Computed values

When a surface Ge atom (bonded to 3 Ge, and to Zn of the adsorbate; 0.4 Å below the adsorbate-free surface's top heavy atom; one of 2 alike) beside the adsorbed product of the step ZnEt* → Zn* + Et* (earlier: ZnEt2 dissociates at its bond to Et) on bare Ge(100) in the p(2×2) buckled-dimer reconstruction (at a coverage of 0.78/nm²) is calculated with PBEsol ΔSCF on r²SCAN+rVV10 geometries (remark: its lab check passed, but had no case like this; a 3p hole stands in for the 3d one; the product may have lower forms), the core-level Ge 3d5/2 binding energy (from the vacuum level of the adsorbate-free surface, calibrated to one measured line) is 33.64 eV and the core-level Ge 3d5/2 binding-energy shift (relative to the substrate's own line) is -0.19 eV.